Calculated properties

crystal & space group & system & theory & remark & result \\
\hline
Si2 Ti1 & Cmcm, No. 63 & In atom occupying a Ti lattice site (InTi) & optB86b-vdW on r2SCAN geometries & not checked against measurements & solution energy (against bulk In and bulk Ti) 5.64 eV \\
Pb2ZrTiO6 & R3m & Rh on Pb's site, on the 3a site with 9 O neighbours at a mean 2.77 Å & G₀W₀@r2SCAN + r2SCAN relaxation energies & less sure for a partly filled d or f shell; a charge may not be stable; the host's gap is unsure; not converged with the cell's size; not checked against measurements & transition level above valence band (+1/0) 1.64 eV; transition level above valence band (0/-1) 1.80 eV \\
(101)-oriented alpha-cristobalite SiO$_2$ with a silanol number of 4.9 OH/nm2 (all single silanols) & - & reaction Ge-O-H* + TiCl4 → Ge-O-TiCl3* + HCl (next cycle's ligand exchange; following O-H* + GeCl4 → O-GeCl3* + HCl and then O-GeCl3* + H2O → O-GeCl2(OH)* + HCl and then O-GeCl2(OH)* + H2O → O-GeCl(OH)2* + HCl and then O-GeCl(OH)2* + H2O → O-Ge(OH)3* + HCl; the grafted Ge is bonded to one O of the surface), A$_{cell}$ = 1.63 nm² & transition-state theory on r2SCAN+rVV10 & this method missed its lab check on barriers & log10 of the rate constant of crossing the barrier in s⁻¹ (from the adsorbed state, 300 °C) 7.7; log10 of the rate constant of crossing the barrier in s⁻¹ (from the adsorbed state, 400 °C) 8.5 \\
Cs/h-BN free-standing monolayer with a pentagon-heptagon grain boundary, tilt angle 21.8°, homoelemental N-N bonds (one Cs atom) & - & - & HSE06+rVV10 on r2SCAN+rVV10 geometries & the same calculation in r2SCAN+rVV10 missed its lab check & binding energy (at its deepest site, against the free atom, positive if bound) 0.13 eV; energy relative to the free atom (at the transition state for passing through) 9.85 eV; energy relative to an adatom on the pristine sheet (at its deepest site) 0.16 eV; energy relative to an adatom on the pristine sheet (at the transition state for passing through) 10.13 eV \\